| Compound | Space group | Method | Reciprocal of the direction-averaged inverse hole effective mass [m_0] |
|---|---|---|---|
| trigonal BeCdZnTe₃ | P3m1 | LDA | 0.241 |